Calculated properties

| crystal | space group | functional | hole mass (harmonic mean over directions) [m_e] |
|---|---|---|---|
| TeAsI | C2, no. 5 | LAK | 0.581 |